Simulation summary

According to HSE06+D3, As2Se3 (arsenic triselenide) [C2/m, monoclinic] (+2% strain applied along the [010] axis) has a longest center-to-vertex distance in the Se coordination polyhedron of 2.849 angstrom and a mean ε_trans of -0.805 %.
According to HSE06+D3, H3Se2 [P1, triclinic] (pressure: 3 GPa) has a longest center-to-vertex distance in the Se coordination polyhedron of 1.493 angstrom and a relative change in volume ΔV/V0 of -24.17 %.
According to DFT (r2SCAN), Nb2SeS [Cm] (+2% biaxial strain in the (001) plane) has a longest center-to-vertex distance in the Se coordination polyhedron of 2.720 angstrom and an εzz (z normal to the (001) plane) of -1.452 %.
According to r2SCAN+D3(BJ), Ti2AsPSe8 [C2/m] (-2.4% biaxial strain in the (001) plane) has a longest center-to-vertex distance in the Se coordination polyhedron of 2.623 angstrom and an εzz (z normal to the (001) plane) of 0.980 %.
According to r2SCAN+D3(BJ), lutetium selenide (LuSe5) [Cmcm, orthorhombic] (pressure: 4.5 GPa) has a longest center-to-vertex distance in the Se coordination polyhedron of 2.966 angstrom and a relative change in volume ΔV/V0 of -11.47 %.
According to hybrid DFT (HSE06), K2Se5 (potassium pentaselenide) [C2/m, monoclinic] (pressure: 1 GPa) has a longest center-to-vertex distance in the Se coordination polyhedron of 2.652 angstrom and a relative change in volume ΔV/V0 of -5.118 %.
According to r2SCAN+D3(BJ), C2N2Se3 [Pnma, orthorhombic] (pressure: 3 GPa) has a longest center-to-vertex distance in the Se coordination polyhedron of 2.344 angstrom and a relative change in volume ΔV/V0 of -13.44 %.
At the r2SCAN+rVV10 level, C5RuSe5 [C2/c, monoclinic] (pressure: 8 GPa) shows a longest center-to-vertex distance in the Se coordination polyhedron of 1.692 angstrom and a relative change in volume ΔV/V0 of -28.43 %.